Calculated properties

With DFT-r2SCAN, we obtain for cubic Zn₃Rh (space group Pm-3m, No. 221) a minimum Rh–Zn interatomic distance of 2.67 Å.
Calculations on LaCo2SiP (space group I4mm) with DFT-r2SCAN yield a Fermi-level density of states of 0.49 per eV per atom.
Calculations on Hf6SiBi2 (space group P-62m) with DFT-r2SCAN yield a plasma frequency ω_p of 2.01 eV, an rms electron group velocity at E_F of 2.66 ×10⁵ m/s, a λ × ρ_0 of 34.5 ×10⁻¹⁶ Ω m², a lowest free-carrier plasma energy of 1.99 eV, a maximum plasma energy ħω_p of 2.04 eV and a ρλ along the most favorable axis of 34.2 ×10⁻¹⁶ Ω m².
Calculations on orthorhombic CuC₅O₂N₂H₃Br (space group Pmc2₁, No. 26) with r²SCAN+rVV10 yield a Re ε_r at 633 nm wavelength of 3.7 and an imaginary part of the dielectric constant at a wavelength of 633 nm of 0.82.
Calculations on rhombohedral Co₃FeMg₂ (space group R-3m, No. 166) with DFT-r2SCAN yield a reflectivity (450 nm) of 60 %, a reflectivity (550 nm) of 66 %, a reflectivity (633 nm) of 67 % and a reflectivity (650 nm) of 67 %.
Calculations on the 119Sn Mössbauer spectrum of BaSn(SO4)2 (space group P-3) with DFT-r2SCAN yield a tin isomer shift referenced to SnO₂ or CaSnO₃ of 4.65 mm/s, a quadrupole splitting ΔE_Q of Sn of 0.39 mm/s, a zz component of the Sn electric-field-gradient tensor in its principal axis system of -4.66 ×10²¹ V/m² and an EFG asymmetry parameter η at the Sn site of 0.00.
With DFT-r2SCAN, we obtain for orthorhombic PdBi₃O₇ (space group C222₁, No. 20) a 6s orbital population per Bi atom (occupied states) of 1.7, an occupied Bi 6s band centre relative to E_F of -8.96 eV, a 6p orbital population per Bi atom (occupied states) of 1.2, an occupied Bi 6p band centre relative to E_F of -4.54 eV, a 4d orbital population per Pd atom (occupied states) of 7.9 and an occupied Pd 4d band centre relative to E_F of -4.32 eV.
Calculations on tetragonal InRhHfMg (space group P4mm, No. 99) with DFT-r2SCAN yield a net magnetic moment μ of 0.0 μB per atom.
With DFT-r2SCAN, we obtain for tetragonal InCo₂FeN (space group P4/mmm, No. 123) a minimum Fe–N interatomic distance of 1.91 Å, a minimum Co–N interatomic distance of 1.94 Å and a minimum Co–In interatomic distance of 2.72 Å.
With DFT-r2SCAN, we obtain for cubic GaCuPtMg (space group F-43m, No. 216) a reflectivity (450 nm) of 43 %, a reflectivity (550 nm) of 41 %, a reflectivity (633 nm) of 78 % and a reflectivity (650 nm) of 81 %.
Calculations on Ca4Pt2Cu (space group R-3m) with DFT-r2SCAN yield an Im ε_inter at ħω = 3 eV of 6.2 and an Im ε_inter at ħω = 5 eV of 4.4.
Calculations on trigonal NaKSO₄ (space group P3m1, No. 156) with DFT-r2SCAN yield a CBM effective mass of 0.56 m_0.
Calculations on tetragonal AlAg₃Ba₂Ge₄ (space group P-4m2, No. 115) with DFT-r2SCAN yield an Im ε_inter at ħω = 0.5 eV of 55, an Im ε_inter at ħω = 0.75 eV of 26, an Im ε_inter at ħω = 1 eV of 16, an Im ε_inter at ħω = 1.25 eV of 10, an Im ε_inter at ħω = 1.5 eV of 10 and an Im ε_inter at ħω = 2 eV of 12.
Calculations on monoclinic Ta₂SnO₆ (space group C2/c, No. 15) with r²SCAN with spin–orbit coupling yield a valence-band spin splitting of 0.00 meV, a valence-band spin-splitting coefficient α of 0.00 eV Å, a SOC-induced conduction-band spin splitting of 0.00 meV and a conduction-band spin-splitting constant α of 0.00 eV Å.
Calculations on tetragonal RuCoCaP₂ (space group I-4m2, No. 119) with DFT-r2SCAN yield a zz component of the P electric-field-gradient tensor in its principal axis system of -0.92 ×10²¹ V/m² and an EFG asymmetry parameter η at the P site of 0.12.
With DFT-r2SCAN, we obtain for rhombohedral La₆O₈Se (space group R-3, No. 148) a Bader volume averaged over La sites of 19.7 Å³, a Bader volume averaged over O sites of 15.9 Å³ and a Bader volume averaged over Se sites of 29.0 Å³.